WS2, doped with 10^20.3 cm⁻³ Nb, grown at 1100 °C with anion share 0.85 by HSE06 defect energies with mass action (remark: in holes, at the solubility limit) -> log10 of the doping limit per cm³ 20.69
SnS, doped with 10^17.7 cm⁻³ Tl, grown at 360 °C with anion share 1 by VASP (PBEsol with hybrid band edges) (remark: in holes, at the solubility limit) -> log10 of the doping limit per cm³ 20.12
Ga-doped GeSi (25% Si, [Ga] = 10^19.45 cm⁻³) grown at 900 °C by HSE (25% exact exchange in Si, 33% in Ge) defect energies with mass action (remark: in holes, at the solubility limit) -> log10 of the doping limit per cm³ 20.56
SnSe:Na ([Na] = 10^19.55 cm⁻³, growth temperature 575 °C, anion share 1) by HSE (33% exact exchange) defect energies in mass action (remark: in holes, at the solubility limit) -> log10 of the doping limit per cm³ 19.84